Simulation summary

| Crystal | Space group | System | Theory | Mean outward shift of the defect site's first shell of neighbours [Å] | Largest shift of a host atom [Å] |
|---|---|---|---|---|---|
| Mo$_2$W$_2$SSe$_7$ | Cm | neutral sulfur on the selenium site (site 5 of 7), 24-atom cell | PBE+D3(BJ) | -0.024 | 0.024 |